{"compound": "triclinic CoHg8As7P8", "space_group": "P1", "method": "DFT-r2SCAN", "formation enthalpy [eV atom⁻¹]": 0.08}
{"compound": "Ti5Si3C", "space_group": "P63/mcm", "system": "(11-22) surface", "method": "DFT-r2SCAN", "work function Φ [eV]": 3.80}
{"compound": "monoclinic Sb4O(NO3)(PO4)3", "space_group": "Cm", "method": "DFT-HSE06", "theoretical minimum direct band gap [eV]": 4.00}
{"compound": "triclinic Ca16CuSi7O32 (001)", "space_group": "P1", "method": "DFT-r2SCAN", "surface energy σ [J/m^2]": 1.02}